DFT results

CdZn2S3 (P3m1) was studied in PBE, where its calculated Eg^dir equals 1.385 eV.